Simulation summary

| Crystal | System | Method | Remark | Binding energy E_b referenced to an isolated S atom, positive for a bound state, with the defect charge unchanged at 0 [eV] | Energy gain upon attaching an isolated sulfur atom with the electron chemical potential at the VBM of Si0.75Ge0.25 [eV] | Energy released on binding a free S atom with the Fermi level in the middle of the Si0.75Ge0.25 band gap [eV] | S binding energy E_b (free-atom reference, positive if bound, E_F at the Si0.75Ge0.25 CBM) [eV] |
|---|---|---|---|---|---|---|---|
| O vacancy with added S near the interface of HfO2/SiO2 on Si0.75Ge0.25(001) strained to Si | 0.1 Å inside the amorphous SiO2 layer, measured from interface 1 with the upper (001) face of Si0.75Ge0.25 | HISS | one site in one model; not checked against measurements | 3.69 | 3.69 | 3.69 | 3.69 |